DFT results

formula	space group	functional	computed band gap [eV]
Hf15SiO32	No. 1	HSE06 hybrid DFT	6.06